Compound	Symmetry	Case	Theory	Result
GeSc2Te4	#166	-	r²SCAN+rVV10	lowest optical phonon at the zone centre (negative if imaginary) 44.30 cm⁻¹
nickel carbodiimide (NiCN2)	#166	biaxially strained by -4.5% in the (0001) plane	PBEsol+DMFT	theoretical band gap 2.37 eV